Simulation summary

SrPd2As2 (I4/mmm) by r²SCAN => rigidity modulus 38 GPa, Young modulus 99 GPa